Calculations on the (021) facet of SnPaGe [Cmcm] with RPBE yield a RPBE-calculated hydrogen adsorption energy ΔE_H* of -0.04 eV.

Calculations on the (110) facet of RuSbAs [Pmn2$_{1}$] with RPBE yield a RPBE-calculated hydrogen adsorption energy ΔE_H* of -0.12 eV.

With RPBE, we obtain for the (10$\bar{2}$) facet of Sn$_{4}$CuNi$_{2}$CoLi$_{4}$ [P2$_{1}$/m] a RPBE-calculated hydrogen adsorption energy ΔE_H* of -0.61 eV.

With RPBE, we obtain for the (10$\bar{1}$1) facet of Sn$_{2}$Mo [P6$_{2}$22] a RPBE-calculated hydrogen adsorption energy ΔE_H* of -0.41 eV, a *OH adsorption energy ΔE from RPBE of -0.12 eV and a H adsorption energy minus OH adsorption energy (RPBE) of -0.30 eV.